DFT results

formula, system, theory, result
gaseous ZnMe(SH), name: methyl(sulfanyl)zinc, ωB97X-D3(BJ), zinc–carbon distance 1.934 Å; zinc–sulfur distance 2.171 Å; bond angle ∠(C–Zn–S) 179 degrees
gaseous ZnEt2⁺, "doublet, cation of: diethylzinc (DEZ)", ωB97X-D3(BJ), central atom–ligand distance d(Zn–C) 2.063 Å; C–Zn–C valence angle 179 degrees
entrance-channel complex of the protolysis Zn(C2H5)2(g) + (CH3)2NNH2(g) → Zn(CH3N(CH3)NH)(C2H5)(g) + C2H6(g), singlet, ωB97X-D3(BJ), distance between the Zn and C atoms whose bond is broken in the reaction 1.99 Å; Mayer bond order for the zinc–carbon bond that undergoes cleavage in the reaction 0.94; distance between the H and N atoms whose bond is broken in the reaction 1.01 Å; Mayer bond order for the hydrogen–nitrogen bond that undergoes cleavage in the reaction 0.98; Zn–N separation for the bond created by the reaction 2.31 Å; Zn-N MBO (bond formed on reaction) 0.18
the transition state of the gas-phase silylation Zn(C2H5)2 + SiH4 → Zn(C2H5)(SiH3) + C2H6, singlet path, ωB97X-D3(BJ), distance between the Zn and C atoms of the bond being broken 2.15 Å; breaking-bond Zn-C MBO 0.61; distance between the H and Si atoms of the bond being broken 1.91 Å; breaking-bond H-Si MBO 0.36; r(Zn–Si) for the bond being formed 2.61 Å; Mayer bond index for the forming Zn-Si bond 0.47
gaseous ZnMe(OSiMe3), name: methyl(trimethylsiloxo)zinc, ωB97X-D3(BJ), central atom–ligand distance d(Zn–C) 1.923 Å; zinc–oxygen distance 1.768 Å; bond angle ∠(C–Zn–O) 178 degrees
gaseous ZnMe(OiPr), -, PBE0-D3(BJ), r(Zn-C) between the central atom and the ligand 1.905 Å; r(Zn-O) between the central atom and the ligand 1.770 Å; intrinsic atomic orbital partial charge on the central zinc 1.27 e; QTAIM atomic charge q(Zn) at the central atom 0.98 e
gaseous ZnMe2(py)⁻, "doublet, anion of: dimethyl(pyridine)zinc", ωB97X-D3(BJ), central atom–ligand distance d(Zn–C) 2.021 Å; zinc–nitrogen distance 2.019 Å; C–Zn–C valence angle 137 degrees; bond angle ∠(C–Zn–N) 111 degrees
gaseous ZnMe(OtBu), name: (tert-butoxo)(methyl)zinc, ωB97X-D3(BJ), central atom–ligand distance d(Zn–C) 1.926 Å; zinc–oxygen distance 1.781 Å; bond angle ∠(C–Zn–O) 176 degrees
gaseous ZnMe⁻, "singlet, anion of: methylzinc", ωB97X-D3(BJ), zinc–carbon distance 2.130 Å
the gas-phase insertion Zn(CH3)2 + SiF2 → Zn(SiF2CH3)(CH3), -, ωB97X-D3(BJ), r(Zn–C) of the reacting bond in the first reactant 1.94 Å; BO_Mayer(Zn–C) of the reacting bond in reactant 1 1.01; Hirshfeld partial charge on the Zn atom of the first reactant 0.48 e
"TS(Zn(C2H5)2 + Si2H6 → Zn(C2H5)(SiH3) + SiH3CH2CH3, gas-phase silylation)", singlet path, ωB97X-D3(BJ), distance between the Zn and C atoms of the bond being broken 2.13 Å; breaking-bond Zn-C MBO 0.51; breaking Si-Si bond distance 2.68 Å; MBO(Si–Si) for the bond being broken 0.45; r(Zn–Si) for the bond being formed 2.46 Å; Mayer bond index for the forming Zn-Si bond 0.57
"B(CH3)3 + Zn(C2H5)2 → B(CH2CH3)(CH3)2 + Zn(C2H5)(CH3) TS (ligand exchange, gas phase)", "singlet path, step 1 of 2", ωB97X-D3(BJ), Zn–C separation for the bond created by the reaction 2.53 Å; Zn-C MBO (bond formed on reaction) 0.11